| compound | symmetry | system | functional | average nearest-neighbor distance ⟨d_NN⟩ [Å] | height difference between the highest and lowest nuclei in the film [Å] | separation of the closest pair of atoms [Å] |
|---|---|---|---|---|---|---|
| RbLiHgF6 | P312 | (11-20) surface, 8.1 Å film | PBEsol | 2.002 | 7.682 | 1.794 |